DFT results

Compound, Symmetry, Case, Theory, Substitution energy [eV]
chalcopyrite AgGaSe2, I-42d, "As substituting for Se, 1 in 16", GGA-PBE, 1.34